Computed values

| formula | space group | case | method | theoretical Eg [eV] |
|---|---|---|---|---|
| K2MgH4 | I4/mmm | (100) surface, 10.0 Å film | HSE06 | 3.40 |
| In2Se | Cmcm | - | LDA | 0.00 |
| Al3 Ru2 Zn1(101) slab | P4/mmm | film thickness 11.7 Å | HISS+SOC | 0.00 |
| Cu1 Pt1 Sb1(001) slab | Cmce | film thickness 12.9 Å | HISS | 0.00 |